## YZnAl (Imm2)
r2SCAN meta-GGA results
density of states within about 0.2 eV of the Fermi level: 0.591 states/eV per atom

## BaCo2O5Y (P4/mmm, tetragonal), (001)-layered antiferromagnetic order
MGGAC results
density of states within about 0.2 eV of the Fermi level: 0.639 states/eV per atom
largest spin moment on one atom: 2.406 μB

## Ni4TiZr3 (Pmmm, orthorhombic)
r2SCAN meta-GGA results
density of states within about 0.2 eV of the Fermi level: 1.006 states/eV per atom

## Cs3FO4 (I4/mmm, tetragonal), at 8 GPa
SCAN+rVV10 results
density of states within about 0.2 eV of the Fermi level: 1.007 states/eV per atom

## BiSSeSr (R3m, rhombohedral)
mBEEF results
density of states within about 0.2 eV of the Fermi level: 0.543 states/eV per atom
mean Fermi velocity: 3.763 10⁵ m/s

## C2GaHgMn4 (P-6m2, hexagonal), spin-restricted
AM05 results
density of states within about 0.2 eV of the Fermi level: 1.413 states/eV per atom

## FeRh3 (P63/mmc, hexagonal), same cell size and shape as NbRh3
r2SCAN meta-GGA results
density of states within about 0.2 eV of the Fermi level: 1.049 states/eV per atom
spin polarisation near the Fermi level: -13.36 %
largest spin moment on one atom: 3.515 μB

## Al2FeMn2Ti2V (P-4m2, tetragonal)
DFT (PBEsol) results
remark: doubtful
density of states within about 0.2 eV of the Fermi level: 0.894 states/eV per atom
spin polarisation near the Fermi level: -59.34 %
largest spin moment on one atom: 2.159 μB

## Pd5Ag4 (I4/m)
r2SCAN meta-GGA results
density of states within about 0.2 eV of the Fermi level: 0.585 states/eV per atom

## Ba2HgPt3Sn4 (P-4m2, tetragonal)
DFT (PBEsol) results
remark: doubtful
density of states within about 0.2 eV of the Fermi level: 0.445 states/eV per atom

## PdPtSi2 (P4/mmm, tetragonal)
r2SCAN meta-GGA results
density of states within about 0.2 eV of the Fermi level: 0.342 states/eV per atom
mean Fermi velocity: 9.010 10⁵ m/s

## Ag3Cu4Rh (P2/m, monoclinic)
DFT-LDA results
density of states within about 0.2 eV of the Fermi level: 0.458 states/eV per atom